Computed values

ScZr3C4 (space group Pm-3m) by r²SCAN → room-temperature resistivity 8.5 μΩ cm